Simulation summary

Crystal & System & Theory & Remark & Result \\
\hline
adsorbate-free Al(111) surface & ordered monolayer of the thiol C18H38S (R-SH → RS* + ½ H2, R = octadecyl), 3.63 molecules/nm², 1 per cell & r2SCAN+rVV10 on rev-vdW-DF2 geometries & this kind of calculation missed its lab check; such changes were mostly too negative; a thicker slab binds a little more weakly & WF shift vs. uncoated substrate -0.94 eV \\
rhenium cluster (n = 4) on a monolayer WS2 support & lowest-energy isomer identified, without surface reaction & r2SCAN+rVV10 & this method missed its lab check; the intact adatom is only metastable; rests on an intact structure that is metastable against reacting with the surface; the program warned about an electronic state & adatom detachment energy (one atom, final state an isolated adatom) 4.52 eV \\